First-principles data

Q: What does DFT (r2SCAN) give for tetragonal AmNi₂GeP (space group #107)?
A: The Am 6d projected DOS at the Fermi level (states/eV per Am atom) is 0.48, the Am 5f projected DOS at the Fermi level (states/eV per Am atom) is 1.03, the Ni 3d projected DOS at the Fermi level (states/eV per Ni atom) is 0.64, the Ge 4s projected DOS at the Fermi level (states/eV per Ge atom) is 0.042, the Ge 4p projected DOS at the Fermi level (states/eV per Ge atom) is 0.31 and the P 3p projected DOS at the Fermi level (states/eV per P atom) is 0.23.